Formula	Symmetry	Method	V/N [A^3/atom]
CuS2O7	#15	r2SCAN+U+rVV10	12.4